DFT results

A neutral vacant beryllium site in B2 PdBe (Pm-3m) (in the beryllium-rich limit) was studied in DFT-r2SCAN, where its ΔE<sub>f</sub> equals 0.67 eV. Within DFT-r2SCAN, a neutral vacant nitrogen site in MgHf<sub>3</sub>N<sub>4</sub> (C2/m) (in the nitrogen-rich limit) is found to have a ΔE<sub>f</sub> of 4.21 eV. A neutral vacant oxygen site in Ba<sub>4</sub>Zr<sub>3</sub>O<sub>10</sub> (I4/mmm) (in the oxygen-rich limit) was studied in DFT-r2SCAN, where its ΔE<sub>f</sub> equals 6.66 eV. A neutral Zn vacancy in Zn2Al2S5 (P21) (Zn-rich) was studied in DFT-r2SCAN, where its ΔE<sub>f</sub> equals 4.37 eV. Within r2SCAN+U, a neutral vacant nickel site in clinopyroxene CaNiGe<sub>2</sub>O<sub>6</sub> (in the nickel-rich limit) is found to have a ΔE<sub>f</sub> of 5.98 eV. Within DFT-r2SCAN, a neutral C vacancy in UHfZr2C4 (R3m) (C-rich) is found to have a ΔE<sub>f</sub> of 1.40 eV. A neutral vacant gallium site in Sr<sub>2</sub>Au<sub>6</sub>Ga<sub>3</sub> (R-3c) (in the gallium-rich limit) was studied in DFT-r2SCAN, where its ΔE<sub>f</sub> equals 1.19 eV. Within DFT-r2SCAN, a neutral vacant calcium site in CaRhAs<sub>2</sub> (Pnma) (in the calcium-rich limit) is found to have a ΔE<sub>f</sub> of 2.94 eV. Within DFT-r2SCAN, a neutral vacant gallium site in Mo<sub>2</sub>GaC MAX phase (in the gallium-rich limit) is found to have a ΔE<sub>f</sub> of 1.61 eV. Within r2SCAN+rVV10, a neutral Te vacancy in Ba8Bi5Te (I-4) (Te-rich) is found to have a ΔE<sub>f</sub> of 3.11 eV. A neutral vacant bismuth site in bismuth orthoborate (P2<sub>1</sub>/c) (in the bismuth-rich limit) was studied in DFT-r2SCAN, where its ΔE<sub>f</sub> equals 6.70 eV. A neutral Se vacancy in Bi1 K2 Rb1 Se3 (#198) (Se-rich conditions) was studied in r2SCAN+rVV10, where its ΔE<sub>f</sub> equals 2.45 eV. Within DFT-r2SCAN, a neutral O vacancy in BaNb4O6 (P4/mmm) (O-rich) is found to have a ΔE<sub>f</sub> of 5.66 eV. Within DFT-r2SCAN, a neutral Sr vacancy in SrAcRh (Pmmn) (Sr-rich) is found to have a ΔE<sub>f</sub> of 1.85 eV. A neutral vacant palladium site in ZrPd<sub>2</sub> (I4/mmm) (in the palladium-rich limit) was studied in DFT-r2SCAN, where its ΔE<sub>f</sub> equals 1.89 eV. Within DFT-r2SCAN, a neutral vacant niobium site in Ba<sub>9</sub>Nb<sub>10</sub>O<sub>30</sub> (P-1) (in the niobium-rich limit) is found to have a ΔE<sub>f</sub> of 2.26 eV. Within DFT-r2SCAN, a neutral vacant indium site in Sc<sub>2</sub>InN (Cmcm) (in the indium-rich limit) is found to have a ΔE<sub>f</sub> of 1.54 eV. A neutral vacant silver site in AgRhS<sub>2</sub> (R3m) (in the silver-rich limit) was studied in DFT-r2SCAN, where its ΔE<sub>f</sub> equals 0.52 eV. Within DFT-HSE06, a neutral vacant oxygen site in hafnium germanate (I4<sub>1</sub>/amd) (in the oxygen-rich limit) is found to have a ΔE<sub>f</sub> of 3.92 eV. Within DFT-r2SCAN, a neutral vacant oxygen site in silver niobate (C2/m) (in the oxygen-rich limit) is found to have a ΔE<sub>f</sub> of 3.25 eV. A neutral Al vacancy in GaAl3P4 (P-43m) (Al-rich) was studied in DFT-r2SCAN, where its ΔE<sub>f</sub> equals 5.42 eV. A neutral vacant silver site in Ag<sub>2</sub>HgSiSe<sub>4</sub> (Pmn2<sub>1</sub>) (in the silver-rich limit) was studied in DFT-r2SCAN, where its ΔE<sub>f</sub> equals 0.38 eV. Within DFT-r2SCAN, a neutral vacant oxygen site in Sc<sub>3</sub>InO<sub>6</sub> (R3) (in the oxygen-rich limit) is found to have a ΔE<sub>f</sub> of 5.08 eV. A neutral vacant oxygen site in monoclinic nickel arsenate (in the oxygen-rich limit) was studied in r2SCAN+U, where its ΔE<sub>f</sub> equals 2.69 eV. A neutral vacant selenium site in CdZn<sub>4</sub>Se<sub>5</sub> (I-4m2) (in the selenium-rich limit) was studied in r2SCAN+rVV10, where its ΔE<sub>f</sub> equals 2.96 eV. Within DFT-r2SCAN, a neutral vacant gallium site in Ti<sub>6</sub>Ir<sub>7</sub>Ga<sub>16</sub> (Fm-3m) (in the gallium-rich limit) is found to have a ΔE<sub>f</sub> of 0.91 eV. Within DFT-r2SCAN, a neutral vacant carbon site in ZrTa<sub>2</sub>C<sub>3</sub> (P-3m1) (in the carbon-rich limit) is found to have a ΔE<sub>f</sub> of 0.68 eV. A neutral I vacancy in LaIn3I6 (P21/c) (I-rich) was studied in r2SCAN+rVV10, where its ΔE<sub>f</sub> equals 2.53 eV. Within DFT-HSE06, a neutral vacant oxygen site in corundum-type gallium oxide (in the oxygen-rich limit) is found to have a ΔE<sub>f</sub> of 5.03 eV. A neutral vacant nitrogen site in uranium nitride (R-3m) (in the nitrogen-rich limit) was studied in DFT-r2SCAN, where its ΔE<sub>f</sub> equals 4.53 eV. Within r2SCAN+rVV10, a neutral vacant oxygen site in II-Ni<sub>4</sub>Nb<sub>2</sub>O<sub>9</sub> (in the oxygen-rich limit) is found to have a ΔE<sub>f</sub> of 4.71 eV. A neutral vacant zirconium site in K2PtCl6-type thallium zirconium chloride (in the zirconium-rich limit) was studied in r2SCAN+rVV10, where its ΔE<sub>f</sub> equals 12.03 eV.